## ZnSi8S (space group R3m)
TASK results
computed excess of the least direct gap over the band gap in TASK: 0.67 eV

## Nb4As3Se (space group P-6m2)
PBEsol results
formation energy: -0.8 eV per atom

## Ni6CoMn (space group P4/mmm)
r2SCAN results
formation energy: -0.1 eV per atom

## Al2SbAs (space group I-42d), (110) surface
r2SCAN results
ionization energy: 5.3 eV

## SeS2 (space group P-3m1)
HSE06+D3 results
remark: without LO-TO splitting
highest zone-center phonon: 366 cm⁻¹

## Be4HgTeSe3 (space group R3m)
HSE06 results
computed least direct gap: 2.08 eV

## In3Li2NaSe3S3 (space group Cm)
HSE06 results
least vertical distance from the electrons' band to the next, near its edge, in HSE06, up to 5 eV: 1.16 eV
limited density-of-states mass of the electrons in HSE06: 0.43 mₑ

## AlPt6Mg (space group Fm-3m)
r2SCAN results
density: 17.03 g/cm³
energy above competing phases: 3 meV/atom
cohesive energy: 5.59 eV/atom
states at Fermi level: 0.71 per eV per atom

## SnHfO4 (space group Cmmm), temperature: 300, grain: 20
Boltzmann equation in PET-MAD, on a structure that the potential relaxed and DFT didn't results
share of the lattice thermal conductivity that is tunnelling between modes at 300 K by the Boltzmann equation in a learned potential: 0.68 %
share of the heat-carrying phonons' scattering that is by four-phonon collisions at 300 K by the Boltzmann equation in a learned potential: 3.7 %
free path beyond which half of the heat is carried at 300 K by the Boltzmann equation in a learned potential: 68.9 nm
lattice thermal conductivity along a at 300 K by the Boltzmann equation in a learned potential: 24.69 W/(m K)
lattice thermal conductivity along b at 300 K by the Boltzmann equation in a learned potential: 26.63 W/(m K)
lattice thermal conductivity along c at 300 K by the Boltzmann equation in a learned potential: 44.71 W/(m K)

## CuRu5V3Ge (space group Cm)
r2SCAN, harmonic results
root-mean-square displacement of Ge along one axis at 298 K by r2SCAN: 0.063 Å

## BiBaNa (space group P-62m)
r2SCAN+rVV10 results
shear modulus: 19 GPa
Young's modulus: 46 GPa

## BaLuYTiO6 (space group Pc)
r2SCAN results
volume: 13 Å³ per atom

## TaZr7N8 (space group Fm-3m)
r2SCAN results
volume: 12 Å³ per atom

## In5AsP4 (space group I-4), (210) surface
r2SCAN+rVV10 results
ionization energy: 5.3 eV

## beryllium iodide (space group Pna2_1)
a fit to the RPA's screening (on r2SCAN's bands) results
inverse range of the screening: 1.17 Å⁻¹

## AuZnCuSiTe4 (space group I-4), (101) surface
r2SCAN results
surface energy: 0.3 J/m²

## ilmenite FeTiO3 (space group R-3)
r2SCAN with the gap of HSE06, with independent particles results
film's extinction coefficient k at 193 nm: 0.91
film's refractive index n at 193 nm: 2.31

## Sn2MgO5 (space group C2/c)
HSE06 results
formation energy: -1.9 eV per atom

## CaO2 (space group Cmce), temperature: 600, bands: hse06, doping: 21
Boltzmann transport at a constant relaxation time (r2SCAN's bands fitted to HSE06's, with spin-orbit coupling) results
Seebeck coefficient with 10²¹ holes per cm³ at 600 K from the bands alone: 170 μV/K
conductivity mass with 10²¹ holes per cm³ at 600 K: 2.50 mₑ
complexity factor with 10²¹ holes per cm³ at 600 K: 1.8
peak power factor with holes at 600 K for 10 fs: 32.6 μW/(cm K²)
peak power factor with holes at 600 K for 10 fs along the best axis: 47.0 μW/(cm K²)
ratio of the best axis's peak power factor with holes at 600 K to the worst axis's at that doping: 2.1

## Al2GaTlAs4 (space group P-42_1m)
r2SCAN+rVV10 results
formation energy: -0.3 eV per atom

## CrFeMn3S5 (space group P3m1)
r2SCAN results
volume: 16 Å³ per atom

## InRe3Y2 (space group R-3m), gap: HSE06, wavelength: 352, period: 96, width: 29, height: 145
Meep, on r2SCAN results
wire-grid extinction ratio at 352 nm: 33.6 dB
wire-grid transmittance at 352 nm: 65 %

## Li2TaIrTe4 (space group P-3m1), no spin
r2SCAN results
volume: 23 Å³ per atom

## ScCdCuTl2Te4 (space group C2/m)
perturbation theory (r2SCAN) results
electronic permittivity, as AMSET was given it: 10.8